Simulation summary

formula & symmetry & system & theory & result \\
\hline
In$_{6}$P$_{2}$As$_{3}$Sb & P2/m & (110) facet, d$_{slab}$ = 6.9 Å & DFT (PBEsol) & ⟨d$_{NN}$⟩ 2.591 Å; slab thickness d between the centres of the outermost atoms 6.375 Å; minimum atomic pair distance r$_{min}$ 2.467 Å \\
AlTi$_{4}$ & Imma & (100) facet, d$_{slab}$ = 8.8 Å & r2SCAN meta-GGA & ⟨d$_{NN}$⟩ 2.671 Å; slab thickness d between the centres of the outermost atoms 6.715 Å; minimum atomic pair distance r$_{min}$ 2.553 Å \\
AlVF$_{5}$ & Immm & (001) facet, d$_{slab}$ = 3.8 Å & HSE06 hybrid DFT & ⟨d$_{NN}$⟩ 1.841 Å; slab thickness d between the centres of the outermost atoms 3.388 Å; minimum atomic pair distance r$_{min}$ 1.694 Å \\
CoBaO$_{2}$ & P3$_{1}$21 & (10-10) facet, d$_{slab}$ = 11.5 Å & HSE06 hybrid DFT & ⟨d$_{NN}$⟩ 2.068 Å; slab thickness d between the centres of the outermost atoms 11.10 Å; minimum atomic pair distance r$_{min}$ 1.780 Å \\
AgLuCs$_{2}$F$_{6}$ & Fm-3m & (110) facet, d$_{slab}$ = 6.4 Å & r2SCAN meta-GGA & ⟨d$_{NN}$⟩ 2.315 Å; slab thickness d between the centres of the outermost atoms 5.673 Å; minimum atomic pair distance r$_{min}$ 2.070 Å \\
In$_{3}$Ag & P-6m2 & (11-20) facet, d$_{slab}$ = 4.8 Å & r2SCAN meta-GGA & ⟨d$_{NN}$⟩ 2.889 Å; slab thickness d between the centres of the outermost atoms 3.427 Å; minimum atomic pair distance r$_{min}$ 2.743 Å \\
Al$_{2}$Pd$_{5}$Y & I4/mmm & (100) facet, d$_{slab}$ = 10.2 Å & r2SCAN meta-GGA & ⟨d$_{NN}$⟩ 2.604 Å; slab thickness d between the centres of the outermost atoms 8.489 Å; minimum atomic pair distance r$_{min}$ 2.469 Å \\
SnAu$_{2}$SrSe$_{4}$ & I222 & (100) facet, d$_{slab}$ = 10.2 Å & DFT (PBEsol) & ⟨d$_{NN}$⟩ 2.609 Å; slab thickness d between the centres of the outermost atoms 9.831 Å; minimum atomic pair distance r$_{min}$ 2.478 Å \\
BiSrCs & P4/nmm & (100) facet, d$_{slab}$ = 11.4 Å & HSE06 hybrid DFT & ⟨d$_{NN}$⟩ 3.489 Å; slab thickness d between the centres of the outermost atoms 8.572 Å; minimum atomic pair distance r$_{min}$ 3.260 Å \\
CuRu$_{2}$O$_{6}$ & P4$_{2}$/mnm & (100) facet, d$_{slab}$ = 9.0 Å & r2SCAN meta-GGA & ⟨d$_{NN}$⟩ 1.868 Å; slab thickness d between the centres of the outermost atoms 9.048 Å; minimum atomic pair distance r$_{min}$ 1.745 Å \\
Cu$_{3}$Pd & P6$_{3}$/mmc & (0001) facet, d$_{slab}$ = 8.4 Å & r2SCAN meta-GGA & ⟨d$_{NN}$⟩ 2.560 Å; slab thickness d between the centres of the outermost atoms 6.300 Å; minimum atomic pair distance r$_{min}$ 2.546 Å \\
OsTe$_{2}$ & - & (010)-oriented film, ca. 13 Å thick, outermost tellurium exchanged for selenium & DFT (PBEsol) & ⟨d$_{NN}$⟩ 2.562 Å; vertical distance between the top and bottom atoms 10.92 Å; substituent–host NN distance in the slab 2.488 Å \\
AlIn$_{3}$Pd$_{4}$ & P4/mmm & (110) facet, d$_{slab}$ = 11.1 Å & r2SCAN meta-GGA & ⟨d$_{NN}$⟩ 2.693 Å; slab thickness d between the centres of the outermost atoms 9.399 Å; minimum atomic pair distance r$_{min}$ 2.523 Å \\
GaSb & - & (100) film, about 14 Å thick, with Bi for the outermost Sb & DFT (PBEsol) & ⟨d$_{NN}$⟩ 2.822 Å; vertical distance between the top and bottom atoms 11.64 Å; substituent–host NN distance in the slab 2.847 Å \\
LaBr$_{3}$ & - & (0001)-oriented film, ca. 11 Å thick, outermost bromine exchanged for iodine & DFT (PBEsol) & ⟨d$_{NN}$⟩ 3.052 Å; vertical distance between the top and bottom atoms 9.732 Å; substituent–host NN distance in the slab 3.092 Å \\
HgLiRbF$_{6}$ & P312 & (11-20) facet, d$_{slab}$ = 8.1 Å & DFT (PBEsol) & ⟨d$_{NN}$⟩ 2.002 Å; slab thickness d between the centres of the outermost atoms 7.682 Å; minimum atomic pair distance r$_{min}$ 1.794 Å \\